First-principles data

D022 HfGa₃ (I4/mmm, tetragonal)
functional: RPBE + Boltzmann transport
remark: the same calculation in r2SCAN missed its lab check
ρa(295 K), phonon-limited: 12.3 μΩ-cm
phonon-limited electrical resistivity along c at 295 K: 13.9 μΩ-cm
average electrical resistivity over crystal directions at 295 K, phonon scattering only: 12.8 μΩ-cm

P21/c Hf₀.₅Zr₀.₅O₂ with 6.25% of the cations replaced by Sb, charge-balanced by O vacancies at 1.56% site concentration, zero stress, one Hf₁₅Zr₁₅Sb₂O₆₃ special quasirandom structure (SQS)
functional: DFT-LDA
remark: not checked against measurements
computed energy band gap (counting any defect levels): 1.95 eV